DFT results

* reaction Ir(MeCp)(cod)* → Ir(MeCp)* + cod* on Ir(111) precovered with 7.4 O per nm², 1.61 nm² cell, cod: 1,5-cyclooctadiene: r²SCAN+rVV10//rev-vdW-DF2 (remark: the same calculation in rev-vdW-DF2 missed its lab check on clean surfaces' barriers; DFT didn't follow the whole path; it binds differently on the clean surface; the clean surface's value is doubtful) change in apparent activation energy relative to the clean surface, both measured from the gas phase 0.36 eV
* cubic BAs [F-43m], Ni hopping between interstitial positions, path: the lowest for long-range travel, charge 0: HSE06 (remark: not checked against measurements) diffusion energy barrier 1.09 eV, activation volume for migration (positive when the barrier increases with pressure) 1.1 Å^3, dE_m/dε for in-plane biaxial strain, (001) plane (ε > 0 in tension) -15 meV/%, minimum strain derivative of the migration barrier over orientations, uniaxial stress along [110] (tensile strain positive) -8 meV/%, largest (most positive) strain coefficient of the migration energy among orientations, under uniaxial tension along [110] -8 meV/%
* In-Zn-O in the amorphous phase (In:Zn at. ratio 1:2), O atom (bonded to 4 Zn; 3.71 Å from the defect) at an O vacancy holding two H (charge +2; as one H on metal and a hydroxyl; the missing O was bonded to 2 In and 1 Zn; nearest metals Zn at 1.9 Å, In at 2.0 Å, In at 2.0 Å, In at 3.2 Å and Zn at 3.9 Å): HSE06 on r²SCAN geometries (remark: such values missed their lab check; a learned potential made the glass) oxygen-17 quadrupolar coupling C_Q 2.27 MHz
* In-Zn-O in the amorphous phase (In:Zn at. ratio 2:1), O atom (of a hydroxyl; neighbours Zn at 1.91 Å (which has 4 O), In at 2.29 Å (6 O); H at 0.974 Å; 0.97 Å from the defect) at an O vacancy holding two H (charge +2; as one H on metal and a hydroxyl; the missing O was bonded to 4 In; nearest metals In at 2.1 Å, In at 2.3 Å, In at 2.3 Å, In at 2.7 Å and Zn at 3.7 Å): r²SCAN ΔSCF (remark: a learned potential made the glass; without the cell's charged background, about 0.2 eV higher per unit of positive charge) O 1s chemical shift in binding energy, referenced to the average of all O sites in the defect-free film 1.31 eV
* In-Ga-O in the amorphous phase (In:Ga at. ratio 1:5), O atom (bonded to 1 In and 2 Ga at 1.81 to 2.13 Å), quenched sample no. 8, free of defects: HSE06 on r²SCAN geometries (remark: such values missed their lab check; a learned potential made the glass) oxygen-17 quadrupolar coupling C_Q 7.47 MHz
* Ga-Zn-O in the amorphous phase (Ga:Zn at. ratio 2:1), Ga atom (bonded to 4 O; 2.96 Å from the defect) at interstitial H (charge -1; as H on metal; nearest metals Zn at 1.6 Å, Zn at 1.7 Å, Zn at 2.8 Å, Ga at 3.0 Å and Zn at 3.1 Å): r²SCAN (remark: such values missed their lab check; a learned potential made the glass; usually not the lowest form at this charge) quadrupole interaction constant C_Q of the ⁷¹Ga nucleus 12.9 MHz, ηQ 0.32
* reaction Ni(Me-amd)2* + H* → Ni(Me-amd)* + HMe-amd* on Ni/Si-terminated NiSi(111) precovered with 2.6 H per nm², 1.54 nm² cell, HMe-amd: N,N'-dimethylacetamidine, Me-amd: N,N'-dimethylacetamidinate: rev-vdW-DF2 Ni–N distance in the transition state, breaking bond 2.11 angstrom, forming N-H bond distance at the TS 1.32 angstrom, imaginary frequency of the transition state (magnitude, rigid slab) 1149 cm-1, Q_ads^TS (Bader, net) -1.15 e, ΔZPE‡ (forward) -0.08 eV
* O_i in a-In-Ga-Zn-O (In:Ga:Zn = 1:1:2), site hosting a peroxide anion at net defect charge 0, cation–O distances 1.89 and 1.97 Å (both Ga) for one atom, 2.10 Å (Zn) and 2.14 Å (In) for the other: r²SCAN (remark: a learned potential made the glass; not checked against measurements, and a related check on crystals missed; the RPA puts such levels lower in energy; one site in one model; includes a lasting rearrangement of the glass) (0/2-) thermodynamic transition level below the conduction band edge 1.07 eV
* interstitial O near the interfaces of Hf0.5Zr0.5O2 over SiO2 on Si(001), 0.2 Å into the amorphous SiO2 from interface 3, the second interface of SiO2 with Hf0.5Zr0.5O2, bonded to 1 Hf + 2 Si at charge -2, Fermi level at the VBM of Si, against O2 molecules: HISS (remark: one site in one model; not checked against measurements) defect formation energy in charge state -2 -1.36 eV
* solute B atom at the [1-10] symmetric tilt CSL boundary Σ19(331) in FCC Cu, area per solute atom of 1.11 nm²: r²SCAN (remark: not checked against measurements) E_seg^FS (interstitial site in bulk Cu → most stable site on either fracture surface, negative = bound) -0.71 eV
* Ni2Si [Pnma], random distribution of Cl on the Si sublattice, 6.2 defects per 100 lattice sites, i.e. 19% of the Si sublattice: GGA-PBEsol (remark: many defects may have changed form on relaxing) atomic RMSD from ideal lattice sites 0.26 angstrom, largest principal lattice strain in any cell vs. the perfect crystal at the same volume (±2 points) 3.0 %
* diamond-cubic Ge, Pd at a substitutional site, at the measured lattice, charge -2, atom: Ge with 1 Pd at 2.37 Å and 3 Ge at 2.42 to 2.49 Å, 2.4 Å from the defect: r²SCAN (remark: the ground state's spin is unsure) ground-state q_Bader(Ge) 0.20 e, change in Ge Bader charge relative to the perfect crystal 0.20 e
* Al(C2H5)3(a) → Al(C2H5)2(a) + C2H5(a) on Al-terminated Al3Ti(110) with 2.9 adsorbed CH3CH(CH3)O per nm², in-plane cell area 1.4 nm²: harmonic transition-state theory on RPBE//rev-vdW-DF2 (remark: an adsorbed state may be short-lived; the layer rearranges into a lower form than its reference; may be too fast, as any rise to the separated fragments isn't counted; the reactant is unbound in this method, so this means little) 200 °C forward rate constant, log10(k/s⁻¹) 4.0, 300 °C forward rate constant, log10(k/s⁻¹) 5.1, 400 °C forward rate constant, log10(k/s⁻¹) 5.9
* melt-quenched amorphous InGaZnO4 (quench rate 270 K/ps), In atom (bonded to 6 O; 3.76 Å from the defect) (the higher in shift of 2 such) at an O vacancy with one H 4.6 Å away (charge +1; as H on metal; the missing O was bonded to 1 In and 3 Zn; the metals nearest to the vacant site are Zn at 1.9 Å, Zn at 2.3 Å, In at 2.6 Å, Zn at 2.9 Å and Ga at 3.2 Å): r²SCAN (remark: not checked against measurements; a learned potential made the glass; includes a lasting rearrangement of the glass; without the cell's charged background, about 0.2 eV higher per unit of positive charge; with the core hole its sign may differ) initial-state In 1s core-level binding energy shift relative to the In average in the defect-free film -0.09 eV, initial-state ΔBE(In 1s) vs. the same atom without the defect 0.24 eV
* beta-Ga2O3, N-Hf pair (N(O)–Hf(Ga)), most stable configuration of each charge state: DD-r²SCAN (remark: not checked against measurements) lowest eigenvalue of the elastic dipole tensor in charge state 0 (positive for lattice expansion) 11.7 eV, intermediate principal elastic dipole component, charge 0 (sign convention: positive = expansive) 12.8 eV, largest principal value of the elastic dipole tensor in charge state 0 (positive for lattice expansion) 15.0 eV
* monoclinic HfO2(-111), hydroxylated with 2.3 nm⁻² terminal OH, 2.3 nm⁻² bridging OH and 2.3 nm⁻² H2O, reaction O-H* + GaMe3 → O-GaMe2* + CH4 (first ligand exchange), A = 1.31 nm² per surface cell: r²SCAN+rVV10 (remark: this method missed its lab check on barriers) transition-state energy relative to the separated reactants -0.38 eV, reverse barrier from the adsorbed products 1.97 eV